Computed values

InGa7Se7S (space group #156), neutral vacant Se site (site 4 of 7), 48-atom cell, μ_i = μ_i(pure element) by PBE+D3(BJ) => defect formation enthalpy ΔH_f 2.9 eV
CuAlNCl (space group P3m1), Zn substituting for Al, 11.1% Zn by PBE => net spin magnetic moment per cell 0.999 μB, largest atomic spin magnetic moment 0.104 μB